SiTe (space group C2), -0.5% uniaxial strain along [100] by HSE06+D3 -> volume 31 Å³/atom
1T-silicon ditelluride, -1.2% uniaxial strain along [1-100] by LDA -> volume 26 Å³/atom
Ba2Pt2Au2BiAsP2 (space group P4mm) by SOGGA11 -> volume 22 Å³/atom
InAu<sub>3</sub>Ni (space group I4mm, no. 107) by r²SCAN -> volume 17 Å³/atom